{"compound": "amorphous SiO2 film surface with an areal OH density of 4.1/nm²", "system": "reaction [C2H3O2]* + Ti(NMe2)4 → NMe2* + [C2H3O2]Ti(NMe2)3 (Ti(NMe2)4 = tetrakis(dimethylamido)titanium) at a full inhibitor layer of acetic acid (bound by AcOH + OH* → C2H3O2* + H2O; 3.4 per nm²), less one molecule per cell,, at a gas pressure of 10 Pa, in a 1.45 nm² simulation cell", "method": "transition-state theory on r2SCAN+rVV10", "remark": "not checked against measurements; an unconfirmed saddle; one patch of a glass that a learned potential made; the slab has a lower form; with estimated vibrations", "log10 of the prefactor of the reaction from the adsorbed state in s⁻¹ at 250 °C": 8.4, "log k (base 10, k in s⁻¹) for the surface reaction from the adsorbed state at 250 °C": 1.4}